Formula  Space group  System  Theory  Remark  Result
YHBrI  P6₃mc  +1% [0001] uniaxial strain  r2SCAN+D3(BJ)  -  energy difference ΔE with respect to the unstrained lattice 0.204 meV/atom; stress along the uniaxial loading direction (positive for tension) 0.258 GPa
Sc₆TaNbO₂  Fm3̄m  -  DFT (r2SCAN)  -  lowest q = 0 optical phonon frequency ν_opt (minus sign if imaginary) 57.02 cm⁻¹
ZrAuAl  F4̄3m  -  WC  -  bulk elastic modulus 128 GPa
B₂PAs  P4̄m2  under 8 GPa pressure  DFT (r2SCAN)  without LO-TO splitting  highest Γ-point phonon frequency 803 cm⁻¹